Compound & Space group & Method & Result \\
\hline
PtRh5S8 (platinum rhodium sulfide) & F-43m, cubic & r2SCAN & mean Bader basin volume (Pt) 21.9 Å³; mean Bader basin volume (Rh) 14.7 Å³; mean Bader basin volume (S) 17.8 Å³ \\
TlPbI2Cl & Cmcm, orthorhombic & r²SCAN+rVV10 & mean Bader basin volume (Tl) 31.6 Å³; mean Bader basin volume (Pb) 26.0 Å³; mean Bader basin volume (I) 46.7 Å³; mean Bader basin volume (Cl) 34.1 Å³ \\
Mg8B5N10I & Imma, orthorhombic & r2SCAN & mean Bader basin volume (Mg) 5.7 Å³; mean Bader basin volume (B) 3.3 Å³; mean Bader basin volume (N) 23.9 Å³; mean Bader basin volume (I) 52.4 Å³ \\
intermetallic ZrRh6In5 & Cmmm, orthorhombic & r2SCAN & mean Bader basin volume (Zr) 12.6 Å³; mean Bader basin volume (Rh) 18.4 Å³; mean Bader basin volume (In) 15.2 Å³ \\
C32H30N2O8 & P1, triclinic & r²SCAN+rVV10 & mean Bader basin volume (C) 9.6 Å³; mean Bader basin volume (H) 6.4 Å³; mean Bader basin volume (O) 16.1 Å³; mean Bader basin volume (N) 10.2 Å³ \\
BaYCo4O7 (barium yttrium cobalt oxide) & Cc, monoclinic & r²SCAN+U & mean Bader basin volume (Ba) 24.4 Å³; mean Bader basin volume (Y) 12.4 Å³; mean Bader basin volume (Co) 10.6 Å³; mean Bader basin volume (O) 14.0 Å³ \\
AgGaTe2 (silver gallium telluride) & P2_1/c, monoclinic & r²SCAN+rVV10 & mean Bader basin volume (Ag) 22.8 Å³; mean Bader basin volume (Ga) 18.4 Å³; mean Bader basin volume (Te) 37.9 Å³ \\
La2AgGaSe5 (lanthanum silver gallium selenide) & Cmc2_1, orthorhombic & r²SCAN+rVV10 & mean Bader basin volume (Ag) 19.4 Å³; mean Bader basin volume (La) 21.6 Å³; mean Bader basin volume (Ga) 13.9 Å³; mean Bader basin volume (Se) 29.2 Å³ \\
intermetallic Y2Sc3Rh2 & C2/m, monoclinic & r2SCAN & mean Bader basin volume (Y) 20.6 Å³; mean Bader basin volume (Sc) 16.6 Å³; mean Bader basin volume (Rh) 35.0 Å³ \\
Ca2CoTe4O10Cl2 & P-1 & r²SCAN+U & mean Bader basin volume (Ca) 12.1 Å³; mean Bader basin volume (Co) 9.5 Å³; mean Bader basin volume (Te) 18.9 Å³; mean Bader basin volume (Cl) 29.7 Å³; mean Bader basin volume (O) 14.9 Å³ \\
Hf3Fe4Al & P4/mmm & r2SCAN & mean Bader basin volume (Hf) 14.2 Å³; mean Bader basin volume (Fe) 17.3 Å³; mean Bader basin volume (Al) 7.9 Å³ \\
RhTi2Te4 & C2/m & r2SCAN & mean Bader basin volume (Rh) 17.8 Å³; mean Bader basin volume (Ti) 11.5 Å³; mean Bader basin volume (Te) 31.2 Å³ \\
Rb2GaAlTe4 (rubidium gallium aluminum telluride) & Fddd, orthorhombic & r²SCAN+rVV10 & mean Bader basin volume (Rb) 32.0 Å³; mean Bader basin volume (Ga) 17.4 Å³; mean Bader basin volume (Al) 7.9 Å³; mean Bader basin volume (Te) 53.5 Å³ \\
LuYV2O8 & I-4m2 & r2SCAN & mean Bader basin volume (Lu) 11.5 Å³; mean Bader basin volume (Y) 11.9 Å³; mean Bader basin volume (V) 7.4 Å³; mean Bader basin volume (O) 14.8 Å³ \\
ScPdSb & P63mc & r2SCAN & mean Bader basin volume (Sc) 11.8 Å³; mean Bader basin volume (Pd) 22.1 Å³; mean Bader basin volume (Sb) 27.3 Å³ \\
Tl2AgBr2Cl2 & Pmm2, orthorhombic & r²SCAN+rVV10 & mean Bader basin volume (Tl) 30.1 Å³; mean Bader basin volume (Ag) 22.3 Å³; mean Bader basin volume (Br) 34.9 Å³; mean Bader basin volume (Cl) 29.8 Å³ \\
Sr3Au4In2Ga2 & P-3m1 & r2SCAN & mean Bader basin volume (Sr) 19.2 Å³; mean Bader basin volume (Au) 32.7 Å³; mean Bader basin volume (In) 24.6 Å³; mean Bader basin volume (Ga) 22.9 Å³ \\
intermetallic Ru2TaSn & I4/mmm, tetragonal & r2SCAN & mean Bader basin volume (Ru) 17.5 Å³; mean Bader basin volume (Ta) 13.3 Å³; mean Bader basin volume (Sn) 15.6 Å³ \\
intermetallic Zr5PdIn4 & P4/mmm, tetragonal & r2SCAN & mean Bader basin volume (Zr) 17.6 Å³; mean Bader basin volume (Pd) 22.2 Å³; mean Bader basin volume (In) 25.4 Å³ \\
La5Sn3O & P63/mcm & r2SCAN & mean Bader basin volume (La) 24.9 Å³; mean Bader basin volume (Sn) 41.4 Å³; mean Bader basin volume (O) 15.1 Å³ \\
Pb2(C2O4)Cl2 & C2/m, monoclinic & r2SCAN & mean Bader basin volume (Pb) 21.8 Å³; mean Bader basin volume (C) 4.6 Å³; mean Bader basin volume (O) 13.8 Å³; mean Bader basin volume (Cl) 28.5 Å³ \\
ScNi3Al9 & R32 & r2SCAN & mean Bader basin volume (Sc) 11.7 Å³; mean Bader basin volume (Ni) 30.5 Å³; mean Bader basin volume (Al) 10.8 Å³ \\
K3Nd(PO4)2 & P21/m & r2SCAN & mean Bader basin volume (K) 18.1 Å³; mean Bader basin volume (Nd) 16.2 Å³; mean Bader basin volume (P) 2.8 Å³; mean Bader basin volume (O) 15.6 Å³ \\
intermetallic ZrMo3Fe8 & P3m1, trigonal & r2SCAN & mean Bader basin volume (Zr) 13.1 Å³; mean Bader basin volume (Mo) 16.5 Å³; mean Bader basin volume (Fe) 12.5 Å³ \\